Calculated properties

1. slab model of the orthorhombic Pca21 Hf0.5Zr0.5O2 (111) surface (free-standing, 10 cation layers), polar c axis, alternating Hf/Zr planes, 1 × (F⁻ added to the positive face, O → F on the negative face) per 45 Å² surface cell: one-shot HSE06 on r2SCAN+rVV10 orbitals and geometries (remark: not checked against measurements; the k-mesh can miss a band edge) IE (positive polar face) 8.12 eV, ionisation energy I of the surface with negative bound charge 7.29 eV, electron affinity (EA) on the face with positive polarisation charge 2.98 eV, electron affinity χ of the negatively poled surface 2.14 eV, calculated VBM–CBM gap (counting any surface states) 5.14 eV
2. cubic silicon carbide in F-43m, (111) biaxial tension, equal in-plane strains, zero out-of-plane normal stress: r2SCAN Si-C bond length (most elongated bond) under a biaxial strain of 10% 2.044 Å, Si-C bond length (most elongated bond) under a biaxial strain of 12% 2.077 Å, Si-C bond length (most elongated bond) under a biaxial strain of 14% 2.111 Å, Si-C bond length (most elongated bond) under a biaxial strain of 16% 2.145 Å, Si-C bond length (most elongated bond) under a biaxial strain of 18% 2.179 Å, Si-C bond length (most elongated bond) under a biaxial strain of 20% 2.213 Å
3. cubic scandium nitride in Fm-3m, (211) surface, 15.6 Å thick slab, stepped cleavage, 6.36 × 7.79 Å surface cell, N atom 0.03 Å below the topmost atom: r2SCAN (remark: may depend on the slab's thickness) net Bader charge -1.72 e, nearest N–Sc separation 1.988 Å
4. clean Ru(0001), C atom (bonded to O and Co; one of 2 alike) of intact adsorbed dicobalt hexacarbonyl tert-butylacetylene, areal coverage of 0.63 per square nanometer: r2SCAN+rVV10 (remark: partly dissociated, with a bond stretched by over 18%) internuclear distance of the carbon-oxygen bond 1.14 Å, internuclear distance of the carbon-cobalt bond 1.75 Å, height above the topmost non-hydrogen atom of the adsorbate-free surface 3.8 Å
5. amorphous phase of In-Ga-Zn-O with 1:3:2 cation stoichiometry, In atom (bonded to 5 O; 3.89 Å from the defect) at an O vacancy (charge 0; the missing O was bonded to 1 In, 1 Ga and 2 Zn; nearest metals In at 1.5 Å, Zn at 1.8 Å, Ga at 2.0 Å, Zn at 2.5 Å and Ga at 3.6 Å): r2SCAN (remark: not checked against measurements; a learned potential made the glass; with the core hole its sign may differ) initial-state chemical shift of the In 1s binding energy from its mean in the defect-free film 0.13 eV, initial-state indium 1s core-electron binding energy minus that of the same atom without the defect 0.04 eV
6. amorphous phase of In-Ga-Zn-O with 1:4:1 cation stoichiometry, Zn atom (bonded to 4 O at 1.92 to 2.04 Å), quenched structure 6, no defects: r2SCAN with semicore states (remark: such values missed their lab check; a learned potential made the glass) C_Q(⁶⁷Zn) -22.7 MHz
7. chlorine-passivated α-Al2O3(0001), 5.1 terminal Cl + 5.1 bridging OH per nm², surface Al atom (bonded to 3 O, and to N of the adsorbate; 2.1 Å below the adsorbate-free surface's top heavy atom; one of 2 alike) beside the adsorbed product of the step O-H* + Hf(NEtMe)4 → O-Hf(NEtMe)3* + HNEtMe, areal coverage of 0.73 per square nanometer: PBEsol ΔSCF on r2SCAN+rVV10 geometries (remark: its lab check passed, but had no case like this; the product may have lower forms) Al 2p3/2 binding energy shift relative to the substrate peak -0.63 eV
8. β-Si3N4(0001) with 6.0 Cl and 6.0 NH per nm², recoil ejection of SiCl from the surface, kick along the outward normal to the group SiCl as a whole, which has 3 Si-N bonds to the surface and whose Si lies 1.80 Å below the highest atom, 1.50 nm² cell at 0 K: r2SCAN molecular dynamics (remark: not checked against measurements) estimated outward translational energy of the desorbed Si atom after a recoil of 33.22 eV 1.00 eV, est. post-escape outward K.E. of SiCl (recoil energy 43.69 eV) 26.16 eV
9. 2D HfOCl2 (monolayer, NbOI2 prototype), zero polar displacement, variable-cell relaxed: PBEsol (remark: not checked against measurements; it has no polar well) energy relative to the polar phase 0.0 meV per 8-atom cell
10. reaction Ni(acac)2* → Ni(CH3C(O)CC(CH3)O)(acac)* + H* on Al/Ni-terminated NiAl(110) precovered with 11.0 H per nm², 1.64 nm² cell, acac: acetylacetonate: RPBE//rev-vdW-DF2 TS energy vs. gas-phase reactant 3.22 eV, E_TS(covered) − E_TS(clean), both relative to the gas phase 0.80 eV
11. Si₂Ge≡Si• centre near the HfO2/SiO2/Si0.75Ge0.25(001) interface, Si0.75Ge0.25 pseudomorphically strained to Si, 0.4 Å into the Si0.75Ge0.25 from interface 1, the upper (001) face of Si0.75Ge0.25 against SiO2, total charge 0, reaction: Si-H + HF → Si-F + H2: HSE06 (remark: one path at one site in one model; not checked against measurements) E_TS − [E(neutral passivated site) + E(HF, gas)] 1.49 eV, E_FS relative to isolated neutral passivated site + HF(g) -1.03 eV, reaction energy ΔE_r with non-interacting reactants and non-interacting products -0.81 eV
12. perovskite BaTiO3 with 3 La for Ba and 3 Al for Ti in 8 formula units, one quasi-random cell, stress-free, space group Cm, pseudocubic axes a ≤ b ≤ c, single domain at 0 K and fixed strain: LDA (remark: the same calculation in r2SCAN+rVV10 missed its lab check; functionals disagree over twofold along one direction; the cell is polar, so this may be a frozen ferroelectric's response) smallest principal value of the zero-frequency dielectric tensor 52.8, intermediate principal value of the static permittivity tensor 130, highest principal value of the static permittivity tensor 147
13. wurtzite beryllium oxide, complex formed by a Be monovacancy and a Na-on-Be substitution (V_Be–Na_Be), in the most stable geometry along its diffusion pathway: r2SCAN (remark: the pair may not be bound; not checked against measurements) lowest principal elastic dipole moment at charge -3 and E_F = E_v (positive sign: defect expands the lattice) 13.2 eV, intermediate principal value of the elastic dipole tensor (positive = expansive) for charge state -3, Fermi level at the VBM 33.3 eV, largest principal elastic dipole component, q = -3, Fermi level referenced to and set at the VBM (positive sign for lattice dilation) 34.1 eV
14. three-step thermal ALD process for TiSi2 with a Ti(C6H6)2 dose, a SiHCl3 dose and a H2 dose, in that order, on Si/Ti-terminated C54-TiSi2(131) (cell axes a < b < c), doses: 10 Pa for 2 s then 100 Pa for 10 s then 100 Pa for 10 s, with 5 s purges: a mean-field microkinetic model on r2SCAN+rVV10//rev-vdW-DF2 (worse than guessing on published processes) (remark: this model missed its lab check; the model has no sink for the precursor's carbon, so any that stays limits growth; some by-products' volatility is assumed; self-limited growth, with solid SiC favoured) net Si gain per ALD cycle at a substrate temperature of 300 °C 0.37 atoms/nm², net Ti gain per ALD cycle at a substrate temperature of 300 °C 0.20 atoms/nm²
15. Si(110), with one H on each top Si atom, then modified (H replaced by F: 9.6 per nm²), recoil ejection of SiF from the surface, kick along the outward normal to the group SiF as a whole, which has 3 Si-Si bonds to the surface and whose Si lies 1.34 Å below the highest atom, 1.25 nm² cell at 0 K: PBEsol on r2SCAN geometries (remark: the same calculation in r2SCAN missed its lab check on differences between elements' cohesive energies) energy cost of removing a neutral SiF group with both fragment and surface held rigid 6.22 eV
16. an As vacancy near the interface of HfO2 on GaAs(110), 3.1 Å into the GaAs from interface 1, the upper (110) face of GaAs against HfO2, at a site bonded to 4 Ga: HSE06 (remark: one site in one model; shallow levels aren't counted; the defect moves or rebonds away from this site) stable charge state at the VBM of GaAs 1 e, q(E_F = E_CBM), GaAs -3 e
17. hydroxylated monoclinic HfO2(-111), with 2.3 terminal OH and 2.3 bridging OH per nm², C atom (in C16H40N4Ta; bonded to 3 H and C; one of 9 alike) of reacted Ta(NtBu)(NEt2)3 (turned into C16H40N4Ta (with H from the slab, on O)), coverage 0.57 per nm²: r2SCAN+rVV10 (remark: other products may be lower) internuclear distance of the carbon-hydrogen bond 1.09 Å, d_C-C 1.52 Å, height above the topmost non-hydrogen atom of the adsorbate-free surface 5.2 Å
18. (Si2O)≡Si• + F near the interface of Hf0.5Zr0.5O2/SiO2 on Si(001), 0.5 Å into the silicon from its lower (001) interface with SiO2 (interface 4): HISS (remark: one site in one model; shallow levels aren't counted; a lower structure may be missing) charge state of lowest formation energy over the whole Si band gap 0.00 e
19. the reaction Ti(CH3NCH2)(N(CH3)2)Cl2* → Ti(N(CH3)2)Cl2* + CH3NCH2* on Si/Ti-terminated Ti5Si3(0001): harmonic transition-state theory on optB88-vdW//rev-vdW-DF2 (remark: the same calculation in rev-vdW-DF2 missed its lab check on barriers; the program warned about an electronic state) log₁₀ of the forward rate constant k_f (s⁻¹) at 200 °C 11.7, log₁₀ of the forward rate constant k_f (s⁻¹) at 300 °C 11.9, log₁₀ of the forward rate constant k_f (s⁻¹) at 400 °C 12.0, log10 of the site-normalized backward rate constant in s⁻¹ at unit coverages, 300 °C 2.6
20. reaction SiH3CH3* → CH3* + SiH3* on Si-terminated NiSi2(111) precovered with 5.2 CH2CHCH2 per nm², lateral cell area: 1.15 nm²: harmonic transition-state theory on optB88-vdW//rev-vdW-DF2 (remark: the same calculation in rev-vdW-DF2 missed its lab check on clean surfaces' barriers; the surface itself rearranges; the layer has a lower arrangement that the search missed; the barrier may be too high, as the path starts above the reactants' lowest state; the layer rearranges into a higher form than its reference, and a lower one may exist; the search may have missed a lower arrangement of the layer) log₁₀ of the forward rate constant k_f (s⁻¹) at 200 °C -26.9, log₁₀ of the forward rate constant k_f (s⁻¹) at 300 °C -20.4, log₁₀ of the forward rate constant k_f (s⁻¹) at 400 °C -15.9, log10 of the site-normalized backward rate constant in s⁻¹ at unit coverages, 300 °C -16.3
21. Ge(100)-2×1 fully covered by H-Ge-Ge-H dimers, recoil ejection of Ge from the surface, θ = 0° kick along the outward normal to Ge, anchored by 4 Ge-Ge bonds, 2.72 Å below the highest atom, 1.28 nm² cell, 0 K: r2SCAN (remark: this method missed its lab check on differences between elements' cohesive energies) unrelaxed binding energy of Ge (cost of removal as a neutral atom, all atoms fixed) 7.62 eV
22. a single Zn adatom on monolayer WS2: PBEsol (remark: the same calculation in r2SCAN+rVV10 missed its lab check on metal adatoms) energy change on adsorbing an isolated atom on the surface (negative if bound) -0.119 eV
23. tetragonal magnesium fluoride in P42/mnm, rutile type, shear system (001)[010], other stress components held at zero: r2SCAN shear-induced dilatation at 1.4% shear strain 0.0 %, shear-induced dilatation at 3.5% shear strain 0.0 %, shear-induced dilatation at 7% shear strain 0.0 %, shear-induced dilatation at 10.5% shear strain 0.0 %, shear-induced dilatation at 14% shear strain -0.2 %, shear-induced dilatation at 17.5% shear strain -0.5 %
24. first transition state in the aqueous cleavage of the Si-O bond of SiF-O at a corner of the cage Si4O6, whose other corners bear H (a cluster model of SiO2) by water (helped by H3PO4), 3 further explicit waters, etchant at 1 mol/L, associative path; at this point: Si-O forms: ωB97M-V/SMD//B3LYP-D4 Wiberg bond index of the Si–O bond to the leaving group 0.70, central Si atomic charge (IAO) 1.97 e, IAO-derived partial atomic charge on the O being displaced -1.01 e, WBI of the forming Si–O bond 0.14
25. Cl-adsorbed GaN(10-10) (θ = 6.1 Cl/nm², initially adsorbate-free surface), reaction 1/2 Cl2(g) → Cl(surface), A = 0.99 nm² per surface cell: r2SCAN+rVV10 (remark: not checked against measurements; a rebuilt layer, which a real surface needn't reach) ΔE_r averaged over coverage from 0 to this value -1.63 eV, incremental reaction energy, averaged from 4.1 per nm² up to this coverage -1.68 eV
26. gaseous Mo(PhEt)(CO)2, name: dicarbonyl(ethylbenzene)molybdenum: binary-encounter-Bethe (BEB) theory on G0W0 levels//ωB97X-D3(BJ) (remark: not checked against measurements) peak electron-impact total ionization cross section (TICS) 33.5 Å², energy of the electron-impact ionisation cross-section maximum 74 eV
27. 2D heterojunction of monolayer GaSe and polar α-In2Se3-structured monolayer In2Te3, 2×2 GaSe on the octahedral side of a √3×√3 polar layer strained to match, 30° twist, P away from GaSe: rev-vdW-DF2 (remark: not checked against measurements) valence band edge E_v relative to the vacuum above the top surface -5.595 eV, CB edge position vs. top vacuum level -4.951 eV
28. fragmentation of surface-bound AlH(CH3)2 into AlH(CH3) and CH3 adsorbates on Al-terminated Al3Ti(110) after preadsorption of 10.0 × 10¹⁴ Cl atoms/cm², lateral cell area: 1.4 nm²: optB88-vdW//rev-vdW-DF2 (remark: the same calculation in rev-vdW-DF2 missed its lab check on clean surfaces' barriers; the layer has a lower arrangement that the search missed; the surface itself rearranges; may include a further rebuilding of the surface; any barrier to entering the layer is left out; only an estimate, as no saddle converged) TS energy vs. gas-phase reactant -0.51 eV
29. cubic molybdenum in Im-3m, cleavage along a (100) plane doped with Pb at Mo sites, 2.52 Pb atoms/nm² (1 per 4 primitive surface cells), charge-neutral supercell, cleaved between atomic layers 1.58 Å apart, Pb on the relaxed cleavage surface: r2SCAN (remark: r2SCAN probably overstates the clean faces' magnetism) QTAIM atomic charge q(Pb) -0.22 e, nearest Pb–Mo separation 3.056 Å, height of lead relative to the outermost substrate atom 0.70 Å
30. antipolar orthorhombic ZrO2 (Pbca) with 3.12% of the cations replaced by La and 1.56% of the anions by Cl, fully relaxed Zr31LaO63Cl supercell, one special quasi-random structure: HSE06 on r2SCAN+rVV10 geometries (remark: not checked against measurements) calculated VBM–CBM gap (counting any defect levels) 5.29 eV
31. amorphous Ga-Zn oxide (Ga:Zn = 1:5), O atom (neighbours Ga at 1.83 Å (which has 4 O), Zn at 1.93 Å (4 O), Zn at 2.03 Å (4 O), Zn at 2.06 Å (3 O); 2.45 Å from the defect) at an O vacancy holding one H (charge +1; as H on metal; the missing O was bonded to 1 Ga and 2 Zn; nearest metals Zn at 1.7 Å, Zn at 1.9 Å, Ga at 2.4 Å, Zn at 2.8 Å and Zn at 2.8 Å): r2SCAN (remark: not checked against measurements; a learned potential made the glass; without the cell's charged background, about 0.2 eV higher per unit of positive charge; with the core hole its sign may differ) initial-state chemical shift of the O 1s binding energy from its mean in the defect-free film 0.77 eV, initial-state oxygen 1s core-electron binding energy minus that of the same atom without the defect 0.65 eV
32. Mo2N in I41/amd, Fe on N's site: PBEsol on r2SCAN geometries (remark: not checked against measurements; the host's order may not be its lowest; the perfect host can distort, which makes this less sure) Fe impurity formation energy, referenced to bulk Fe and N2 4.55 eV